Calculated properties

Q: What does r²SCAN+rVV10 give for the reaction O-H* + O-SiCl3* → (O)2SiCl2* + HCl (later ligand exchange; following O-H* + SiCl4 → O-SiCl3* + HCl; the grafted Si is bonded to one O of the surface) on a-InGaZnO4 surface, OH coverage 6.9 nm⁻² (1.16 nm² cell) (remark: not checked against measurements; may be largely strain; one patch of a glass that a learned potential made)?
A: The E_rxn to fully separated products is 0.15 eV, the reaction energy with products still adsorbed is -0.32 eV and the E_des of the gaseous product is 0.47 eV.

Task: estimate the DFT (r2SCAN) result for a substitutional Zn impurity at the Si site (Zn_Si) in low quartz (SiO2) (net spin 1 μB at charge +1 and 0 μB at charge 0, in a metastable form at charge +1) (remark: it has rearranged away from the named sites; the same atoms are lower as another defect; the spin is unsure; such values missed their lab check).
Answer: energy released on relaxing charge state 0 from the equilibrium geometry of charge state +1 to its own 1.00 eV